Calculated properties

When a (101)-oriented surface of triclinic Ag2HgGeTeSe3 in P1 is calculated with r²SCAN, the specific surface energy is 0.24 J m⁻².

When the (001) surface of Ba4In6O13 in Iba2 is calculated with PBEsol (remark: perhaps lowered by a distortion), the specific surface energy is 0.96 J m⁻².

We ran r²SCAN+rVV10 on the (2-12) surface of Cd3Zn2TeSe4 in P1 and found that its specific surface energy is 0.47 J m⁻².

When a (10-17)-oriented surface of α-gallium oxide in R-3c is calculated with r²SCAN, the specific surface energy is 1.49 J m⁻².

When a (010)-oriented surface of orthorhombic YCu in Cmcm is calculated with r²SCAN, the specific surface energy is 0.98 J m⁻².

When a (112)-oriented surface of cristobalite-type boron phosphate in I-4 is calculated with r²SCAN, the specific surface energy is 0.92 J m⁻².

We ran r²SCAN on the (2-10) surface of Ba3SrSb2O9 in P-1 and found that its specific surface energy is 1.01 J m⁻².

When a (101)-oriented surface of tetragonal Li2CdGeS4 in I-4 is calculated with r²SCAN (remark: may be polar), the specific surface energy is 0.54 J m⁻².

We ran r²SCAN on a (10-13)-oriented surface of hexagonal YCuSi in P63/mmc and found that its specific surface energy is 1.52 J m⁻².

We ran r²SCAN+rVV10 on a (001)-oriented surface of monoclinic ZnSnAsP in Cc and found that its specific surface energy is 0.96 J m⁻².

We ran r²SCAN on a (112)-oriented surface of orthorhombic Ti2Co3Pt3 in Pmmm and found that its specific surface energy is 2.15 J m⁻².

We ran r²SCAN on the (111) surface of Y3Ag in Pnma and found that its specific surface energy is 1.17 J m⁻².

We ran r²SCAN+rVV10 on a (011)-oriented surface of triclinic Hg3Bi4Sb2 in P-1 and found that its specific surface energy is 0.44 J m⁻².

We ran r²SCAN+rVV10 on a (010)-oriented surface of orthorhombic NaSi2N3 in Cmc21 and found that its specific surface energy is 2.05 J m⁻².

We ran r²SCAN+rVV10 on a (010)-oriented surface of orthorhombic ordered CdSe0.25S0.75 in Pmn21 and found that its specific surface energy is 0.50 J m⁻².

When a (31-1)-oriented surface of monoclinic CsCuCoF6 in C2/c is calculated with r²SCAN, the specific surface energy is 0.57 J m⁻².